DFT results

SF2 (space group P42/mnm)
functional: DFT (r2SCAN)
volume: 22.8 Å³/atom

Fe3Si5 (space group P-4n2)
functional: DFT (r2SCAN)
largest atomic moment: 0.90 μB
magnetisation: 0.25 T
size of the spin polarisation at Fermi level: 100 %
lead of parallel spins over the best other order: 42.1 meV per magnetic atom